Calculated properties

At the r²SCAN level, Mg_Ir at the Σ3 (111)[1-10] STGB in CsCl-type IrAl (solute at the most compressed Ir site of the GB, 1 atom per 0.62 nm²) (remark: not checked against measurements) shows a segregation energy from substitutional solution in the IrAl bulk (negative when the solute is bound) of -0.54 eV.